{"compound": "tetragonal Sr2Bi2CuO6", "space_group": "I4/mmm", "method": "r2SCAN", "net magnetization [μB per atom]": 0.0}
{"compound": "orthorhombic Cs2SnGeI6", "space_group": "Amm2", "method": "r2SCAN+rVV10", "net magnetization [μB per atom]": 0.0}